First-principles data

When MnIrCoPb in F-43m (at 12 GPa) is calculated with HISS, the volume is 14.9 Å3/atom.
When Zn2PdY3 in P4/mmm, No. 123 is calculated with DFT (r2SCAN), the lowest zone-center optical phonon frequency (negative if imaginary) is 71.71 cm⁻¹.
When VMoP2 in Pmc21 (2 + 2 superlattice) is calculated with DFT (PBEsol), the DOS within ~0.4 eV of EF is 0.496 states/eV per atom, the Voigt–Reuss–Hill shear modulus is 136.9 GPa, the Young's modulus (Voigt–Reuss–Hill average) is 337.9 GPa, the Poisson's ratio (Voigt–Reuss–Hill average) is 0.234, the longitudinal sound speed in the polycrystalline material is 7.841 km s⁻¹ and the vt (polycrystal) is 4.619 km s⁻¹.
When BiBa6Sb2Br3 in C2/m, No. 12 is calculated with DFT (r2SCAN), the calculated VBM–CBM gap is 1.20 eV.
When zinc-blende ZnS ([110]–[001] shear strain: +4.5%) is calculated with Stillinger-Weber (force field), the strain-induced change in total energy is 3.188 meV per atom and the shearing stress is 1.235 GPa.
When Zn2AgBa in R-3m, No. 166 is calculated with SCAN (remark: doubtful: it includes the strain energy of another functional's geometry), the formation energy per atom is -0.22 eV/atom.
When CaIn3Zn in I4mm is calculated with LAK, the calculated VBM–CBM gap is 0.00 eV.
We ran DFT (PBEsol) on BaRa3O4 in Cmmm, No. 65 (same cell size and shape as Ra3SrO4) (remark: without LO-TO splitting) and found that its highest optical phonon frequency at Γ is 393 cm⁻¹.
We ran MACE-MPA-0 (machine-learned potential) on Sn2GeSi in C2/m and found that its bulk modulus B is 54 GPa.
When ordered Sc0.5Al0.5YN2 in R-3m, No. 166 is calculated with SCAN (remark: doubtful: it includes the strain energy of another functional's geometry), the formation energy per atom is -1.79 eV/atom.
We ran r2SCANh on TaBa2RbO5 in Immm, No. 71 (+1.6% biaxial (010) strain at constant perpendicular cell length) and found that its calculated VBM–CBM gap is 4.41 eV.
We ran SevenNet-0 (machine-learned potential) on high-pressure orthorhombic FeP4 and found that its lowest zone-center optical phonon frequency (negative if imaginary) is 88.28 cm⁻¹.
We ran r2SCAN+rVV10 on ScInSb2S6 in R3m (+3% biaxial strain in the (0001) plane) and found that its lattice parameter a is 3.934 Å, its lattice parameter c is 53.62 Å, its mass per unit volume is 4.128 g/cm^3, its average nearest-neighbor distance is 2.650 Å, its shortest center-to-vertex distance in the Sc coordination polyhedron is 2.519 Å and its distance from scandium to the furthest atom in its first coordination sphere is 2.809 Å.
When Hg3BeS4 in I-42m, No. 121 is calculated with DFT (PBEsol), the calculated direct band gap is 0.433 eV.
When chalcopyrite CuBSe2 (-4.5% (100) biaxial strain) is calculated with PET-OMat-S (machine-learned potential), the strain-induced change in total energy is 31.15 meV per atom and the half-trace of the in-plane stress tensor (compression negative) is -6.597 GPa.
We ran PET-MAD-S 1.6 (machine-learned potential) on Ga2InAsSb2 in Cm, No. 8 and found that its lowest zone-center optical phonon frequency (negative if imaginary) is 52.15 cm⁻¹, its average lattice thermal conductivity at 300 K is 12.65 W/m·K and its orientation-averaged phonon thermal conductivity at 300 K for isotopically pure material is 12.77 W/m·K.
When TiTa4 in R-3m (-3.6% biaxial strain in the (0001) plane, other dimensions held) is calculated with HISS, the calculated VBM–CBM gap is 0.00 eV.
When Al3NP2 in P63mc (at 5 GPa) is calculated with PET-OMAD-S (machine-learned potential), the volume is 16.1 Å3/atom.
We ran DFT (PBEsol) on In2Al5As4Bi3 in R3m, No. 160 (+1.6% uniaxial deformation along [1-100]) and found that its volume is 28.2 Å3/atom.
We ran AM05 on In2ZnTi in P4/mmm, No. 123 and found that its volume is 18.1 Å3/atom.
When Ni2B in I4/mcm, No. 140 (-1% (001) biaxial strain) is calculated with PET-MAD-S 1.6 (machine-learned potential), the strain-induced change in total energy is 2.220 meV per atom and the half-trace of the in-plane stress tensor (compression negative) is -4.205 GPa.
We ran SevenNet-l3i5 (machine-learned potential) on Li6PO5I in F-43m, No. 216 and found that its formation energy per atom is -2.09 eV/atom.
When ordered MgSe0.5Te0.5 in R-3m, No. 166 (+1% strain along [1-100], no Poisson relaxation) is calculated with DD-RSH-CAM, the calculated direct band gap is 2.060 eV.
When Cs2MgH4 in I4/mmm (+1.2% biaxial strain in the (100) plane) is calculated with DFT (r2SCAN) (remark: without LO-TO splitting), the highest optical phonon frequency at Γ is 1033 cm⁻¹.